Simulation summary

* single adatom of W on Mo(110) with one quarter of its top-layer sites taken by Ni: r²SCAN+rVV10 (remark: the added element's arrangement is assumed) ΔEex (exchange with a surface atom) -1.406 eV
* single adatom of Mo on Ta(110) with one quarter of its top-layer sites taken by Ga: r²SCAN+rVV10 (remark: the added element's arrangement is assumed) ΔEex (exchange with a surface atom) -1.101 eV
* Ni adatom on Cu(100): r²SCAN+rVV10 ΔEex (exchange with a surface atom) -0.374 eV